When LiTlNpBr5 (space group C2/c) is calculated with r2SCAN+U, the electron occupation of the 6s subshell per thallium atom is 2.0, the centre of gravity of the occupied Tl 6s states with respect to the top of the valence band is -4.22 eV, the electron occupation of the 6p subshell per thallium atom is 0.7, the electron occupation of the 6d subshell per neptunium atom is 1.7, the electron occupation of the 5f subshell per neptunium atom is 4.2 and the centre of gravity of the occupied Np 5f states with respect to the top of the valence band is -0.43 eV.
When Zr₄AgIn₅ (space group P4/mmm) is calculated with r2SCAN, the stiffness coefficient c11 is 160 GPa, the stiffness coefficient c12 is 50.5 GPa, the stiffness coefficient c13 is 80.9 GPa, the stiffness coefficient c33 is 128 GPa, the stiffness coefficient c44 is 68.8 GPa and the stiffness coefficient c66 is 32.0 GPa.
When CaPd₅Si (space group P4/mmm) is calculated with r2SCAN, the closest Pd–Si contact distance is 2.44 angstrom and the closest Ca–Pd contact distance is 2.83 angstrom.
When Ti₅Ta₂Nb (space group Fmm2) is calculated with r2SCAN, the plasma frequency is 4.14 eV, the RMS Fermi velocity is 3.11 ×10⁵ m/s, the ρλ is 9.51 ×10⁻¹⁶ Ω m², the smallest intraband plasma frequency is 3.98 eV, the largest intraband plasma frequency is 4.25 eV and the product of resistivity and electron mean free path along the most favourable axis is 9.11 ×10⁻¹⁶ Ω m².